Computed values

Crystal; Case; Theory; Remark; Result
N on the O site near the a-SiO2/a-InGaZnO4 heterointerface (interface model 2); z = 1.5 Å into amorphous InGaZnO4, with z = 0 at interface 1; HISS; "one site in one model; a metastable level in HSE06; the defect moves or rebonds away from this site; includes a wider rearrangement of the stack; an unsure charge correction; the same calculation in HSE06 missed its lab check"; +5/+4 CTL referenced to the VBM of amorphous InGaZnO4 2.50 eV
aluminum on the gallium site near the interface of a-HfO2 on a-InGaZnO4; z = 2.9 Å into amorphous InGaZnO4, with z = 0 at interface 1; TASK; "one site in one model; one charge is only metastable; the glass itself may hold the carrier; involves a charge at which the stack's own anions bond to each other; the same calculation in HSE06 missed its lab check"; +2/+1 CTL referenced to the VBM of amorphous InGaZnO4 -0.10 eV
zinc on the aluminum site near the interface of a-Al2O3 on a-InGaZnO4; at a depth of 2.0 Å in amorphous Al2O3 from interface 2, 4-fold coordinated by O; HISS; "one site in one model; a metastable level in HSE06; involves a charge at which the stack's own anions bond to each other; not converged with the cell's size; the same calculation in HSE06 missed its lab check"; +1/0 CTL referenced to the VBM of amorphous InGaZnO4 1.59 eV